First-principles data

[DFT (PBEsol)] TiHfCN [R-3m], +2% uniaxial strain along [11-20]: ⟨ε⊥⟩ = -0.423 %